Simulation summary

When the reaction Si-O + NH3 → Si-NH2 + H-O of one molecule with one Si-O bond in amorphous phase of ZrSiO<sub>4</sub> (at one 1.64 Å bond picked for a low transition state, with the attacked Si bonded to 4 O, and the leaving O to 1 Si and 2 Zr at angles of 100° and 137° to the bond) is calculated with r²SCAN+rVV10 (remark: barely checked against measurements; a learned potential made the glass; other bonds change too; probably about 0.2 eV too low, to judge by coupled cluster on molecules; the search is unsure in glasses with a metal), the transition-state energy (relative to the free gas and the empty glass) is 0.17 eV. When a Zn atom (bonded to 4 O at 1.92 to 2.07 Å) (the higher in coupling of 2 such) in amorphous gallium zinc oxide with an atomic Ga:Zn ratio of 1:1 (defect-free, quenched sample 6) is calculated with DFT (r2SCAN) (remark: such values missed their lab check; a learned potential made the glass), the quadrupole coupling C_Q of ⁶⁷Zn is 23.0 MHz and the field-gradient asymmetry η is 0.36. When C replacing Si paired with Al replacing Si in quartz (SiO<sub>2</sub>) in P3<sub>2</sub>21 (net spin 1 μB at charge 0 and 0 μB at charge -1) is calculated with DD-r²SCAN + one-dimensional multiphonon theory with HSE06 coupling (remark: the carrier changes its orbital on the way; one vibration describes it poorly; from an extrapolated curve; other routes probably dominate; such values missed their lab check badly, and real capture can be far faster), the direct multiphonon capture cross-section at 300 K (hole capture at charge -1) is 3.7e-16 cm². When vanadium replacing La in hexagonal La<sub>2</sub>O<sub>3</sub> (charge 0, spin 1, about C3v symmetry, nucleus: V with 4 O at 1.91 to 1.97 Å, part of the defect and with the most spin) is calculated with hybrid DFT (HSE06) (remark: not checked against measurements), the quadrupole coupling eQVzz/h of ⁵¹V is 1.45 MHz and the field-gradient asymmetry η is 0.00. We ran G0W0@ωB97X-D3(BJ)//ωB97X-D3(BJ) on gaseous WO2H2 (name: dihydridodioxotungsten) (remark: not checked against measurements) and found that its binding energy of occupied level 1 (counted from the highest, with levels of like energy grouped) is 12.0 eV, its binding energy of occupied level 2 (counted from the highest, with levels of like energy grouped) is 12.2 eV, its binding energy of occupied level 3 (counted from the highest, with levels of like energy grouped) is 13.5 eV, its binding energy of occupied level 4 (counted from the highest, with levels of like energy grouped) is 13.8 eV, its binding energy of occupied level 5 (counted from the highest, with levels of like energy grouped) is 14.0 eV and its binding energy of occupied level 6 (counted from the highest, with levels of like energy grouped) is 14.1 eV. We ran hybrid DFT (HSE06) on an Al vacancy near the interface of SiO2 on the polar faces of Al0.25Ga0.75N (5.8 Å into the Al0.25Ga0.75N from interface 1, the metal face, (0001), of Al0.25Ga0.75N against SiO2, at a site bonded to 4 N, Fermi level at the VBM of Al0.25Ga0.75N, against fcc Al) (remark: one site in one model; a hybrid's energy for a metal is a doubtful reference; not checked against measurements) and found that its formation energy (charge 0) is 9.70 eV and its formation energy (charge -1) is 11.23 eV. When the reaction Si-OH + HBr → Si-Br + H2O of one molecule with one Si-OH bond in amorphous SiO2 with one OH group to six Si (modelled as Si36O75H6) (at one 1.62 Å bond picked for a low transition state, with the attacked Si bonded to 4 O, and the leaving O to 1 H and 1 Si at an angle of 124° to the bond, in the product) is calculated with r²SCAN+rVV10 (remark: the glass is a bond-switching model), the Bader charge of the attacked Si is 3.14 e and the Bader charge of the molecule's Br is -0.69 e. When the aqueous cleavage of the Si-Si bond of SiF3-SiH2BH3⁻ (a cluster model of boron-doped silicon) by F⁻ (3 further explicit waters, etchant at 1 mol/L, associative path) is calculated with ωB97M-V/SMD//B3LYP-D4 (remark: this method missed its lab check; continuum solvation is poor at so high a charge; a lower path may exist), the Gibbs energy barrier at 25 °C (largest rise from the reactants or any minimum reached first) is 131.5 kJ/mol, the log10 of the Eyring rate per bond in s⁻¹ (25 °C, 1 mol/L of etchant) is -10.2 and the log10 of the second-order Eyring rate constant per bond in L mol⁻¹ s⁻¹ (25 °C, dilute limit) is -10.2. When the reaction Ru(C2H5)Cp(CO)2* → Ru(C2H5)(CO)2* + (Cp)* on Ru(0001) precovered with 1.3 (Cp) per nm² (1.59 nm² cell) is calculated with RPBE//rev-vdW-DF2 (remark: no saddle, and the path may rise further), the energy of the proposed path's top above the adsorbed reactant is 0.78 eV and the energy of the proposed path's top relative to the gas-phase reactant is 0.57 eV. When interstitial O near the interface of SiO2 on the polar faces of 4H-SiC (model 3) (5.6 Å into the 4H-SiC from interface 1, the Si face, (0001), of 4H-SiC against SiO2, bonded to 1 C + 2 Si at charge +2, bonded to 4 Si at charge -2) is calculated with hybrid DFT (HSE06) (remark: one site in one model; its depth differs with its charge), the net spin moment (charge state -2) is 0.00 μB, the length of the O atom's shortest bond, to Si (charge state -2) is 1.759 Å and the intrinsic atomic orbital (IAO) charge of the O atom (charge state -2) is -0.90 e. When a Sn substitutional paired with a S substitutional in Ge (net spin 1 μB at charge +1 and 0 μB at charge 0) is calculated with HISS (remark: it has rearranged away from the named sites; this method missed its lab check), the transition level above valence band (+1/0) is 0.61 eV and the transition level below conduction band (+1/0) is 0.45 eV. We ran r²SCAN+rVV10 on the ligand transfer F* + AlCl(CH3)2 → Cl* + AlF(CH3)2, which hands Cl to a top Sc atom (originally bonded to 6 F) on six-coordinated surface site of ScF<sub>3</sub>(100) (1.62 nm² cell) and found that its Cl-Sc distance at the transition state (a bond that the reaction forms) is 2.84 Å, its Al-F distance at the transition state (a bond that the reaction forms) is 1.78 Å, its Al-Cl distance at the transition state (a bond that the reaction breaks) is 3.71 Å, its F-Sc distance at the transition state (a bond that the reaction breaks) is 2.20 Å and its lower bound on the transition state's imaginary frequency is 38 cm-1. We ran TASK on r²SCAN geometries on Sb-doped GaAs (F-43m, 3.4×10²⁰ cm⁻³, 1.56% of As sites substituted) (periodic array of neutral dopants, at the undoped r2SCAN lattice, no spin-orbit coupling) (remark: not checked against measurements) and found that its dopant scattering potential for electrons (rms matrix element times cell volume, between states 0.96 Å⁻¹ apart and 0.43 eV from the band edge) is 51 eV Å³. When halite-structure MgO with 2 Sc at Mg sites plus 1 Mg vacancy, 16 formula units per cell (lowest arrangement found, stress-free, space group Fmm2) is calculated with r²SCAN+rVV10 (remark: not checked against measurements), the mean bond length of Mg is 2.102 Å, the shortest bond of Mg is 1.970 Å, the effective coordination number of Mg is 5.9, the largest displacement of Mg from its ideal site is 0.12 Å, the mean bond length of Sc is 2.088 Å and the shortest bond of Sc is 2.031 Å. When Mg/Si co-substituted AlN in the layered hexagonal phase, kept flat, with cation-site fractions of 8.33% and 8.33%, respectively (clamped to the wurtzite phase's (0001) plane at -2% biaxial strain, one quasi-random Al40Mg4Si4N48 cell) is calculated with r²SCAN+rVV10, the volume per cation site is 18.33 Å³, the c/a ratio is 1.496 and the mean in-plane stress (positive if tensile) is -47.3 GPa. When an individual Rh atom on the (100) surface of W is calculated with r²SCAN+rVV10 (remark: the slab's magnetism may be an artefact), the energy change on exchange with a surface atom is 0.625 eV. When an O atom (bonded to 2 In and 1 Zn; 3.21 Å from the defect) at interstitial H (charge -1; as H on metal; nearest metals Zn at 1.7 Å, Ga at 2.0 Å, Zn at 2.0 Å, Ga at 3.1 Å and Zn at 3.2 Å) in amorphous phase of In-Ga-Zn-O with 2:1:2 cation stoichiometry is calculated with DFT (r2SCAN) (remark: not checked against measurements; a learned potential made the glass; usually not the lowest form at this charge; without the cell's charged background, about 0.2 eV higher per unit of positive charge; with the core hole its sign may differ), the initial-state O 1s binding-energy shift (relative to its element's mean in the defect-free film) is -0.48 eV and the initial-state O 1s binding-energy shift (relative to the same atom without the defect) is 0.26 eV. When Ir replacing Zn in ZnO (charge +1, spin 1, about Cs symmetry, nucleus: O with 3 Zn at 1.96 to 1.99 Å and 1 Ir at 2.14 Å, 2.14 Å from the atom with the most spin) is calculated with PBEsol on HSE06 geometries, the isotropic ¹⁷O hyperfine coupling a is -50.7 MHz, the axial ¹⁷O hyperfine coupling b (A∥ = a + 2b) is -8.23 MHz, the quadrupole coupling eQVzz/h of ¹⁷O is 2.45 MHz and the net spin on the atom (in its Voronoi cell) is 0.204 electrons. When a N vacancy paired with B replacing Si in β-Si<sub>3</sub>N<sub>4</sub> in P6<sub>3</sub>/m (on the N site with 3 Si neighbours at a mean 1.73 Å, net spin 1 μB at charge -1 and 0 μB at charge -2) is calculated with hybrid DFT (HSE06) (remark: one charge is never the lowest (negative U); the pair isn't bound at some charges; such energies were too low in their lab check), the vertical photoionization energy (electron release from charge -2) is 3.20 eV and the vertical emission energy if radiative (hole capture at charge -2) is 2.57 eV. We ran DFT (r2SCAN) on a Ga atom (bonded to 4 O at 1.81 to 1.86 Å) (the higher in coupling of 2 such) in amorphous indium gallium oxide with an atomic In:Ga ratio of 1:5 (defect-free, quenched sample 3) (remark: such values missed their lab check; a learned potential made the glass) and found that its quadrupole coupling C_Q of ⁷¹Ga is 16.5 MHz and its field-gradient asymmetry η is 0.18. When substitutional Zn on an Hf site near the amorphous HfO<sub>2</sub>/amorphous InGaZnO<sub>4</sub> interface (1.3 Å into the amorphous HfO2 from interface 2, at a site bonded to 6 O) is calculated with hybrid DFT (HSE06) (remark: one site in one model; a metastable level; includes a wider rearrangement of the stack; involves a charge at which the stack's own anions bond to each other; this method missed its lab check; includes rebonding), the mass-weighted displacement ΔQ between the charge states (+2/+1) is 5.1 amu^½ Å. When the reaction Al(CH3)3* → Al(CH3)2* + CH3* on Al-terminated RuAl(100) precovered with 2.5 Me-amd per nm² (1.61 nm² cell, Me-amd: N,N'-dimethylacetamidinate) is calculated with r²SCAN+rVV10//rev-vdW-DF2 (remark: the same calculation in rev-vdW-DF2 missed its lab check on clean surfaces' barriers; the layer rearranges into a higher form than its reference, and a lower one may exist; any barrier to entering the layer is left out), the energy of the transition state relative to the gas-phase reactant is -0.16 eV. We ran RPBE//rev-vdW-DF2 on CH<sub>3</sub> on the Si-terminated (10-12) surface of NbSi<sub>2</sub> precovered with 16.9 Nb/nm² (1.53 nm² cell) (remark: the same calculation in rev-vdW-DF2 missed its lab check on clean surfaces; the surface itself rearranges; the layer rearranges into a lower form than its reference; an adsorbed state may be short-lived; the layer is metastable) and found that its adsorption energy (negative if bound) is -2.11 eV and its change in adsorption energy from the clean surface (positive if weaker) is -0.09 eV. When one Se atom on a suspended h-BN monolayer with a V_B whose 3 rim atoms are O-substituted is calculated with transition-state theory on r²SCAN+rVV10 (remark: not checked against measurements; bonds of the sheet break open; the atom probably desorbs more easily than it passes; rough, by a factor of ten or more; no tunnelling), the log10 of the rate of crossing the barrier through the sheet in s⁻¹ (from where it lands, 25 °C) is -48.8, the log10 of the prefactor for crossing the barrier through the sheet in s⁻¹ (from where it lands, 25 °C) is 11.6, the log10 of the rate of crossing the barrier through the sheet in s⁻¹ (from where it lands, 400 °C) is -15.1 and the log10 of the prefactor for crossing the barrier through the sheet in s⁻¹ (from where it lands, 400 °C) is 11.6.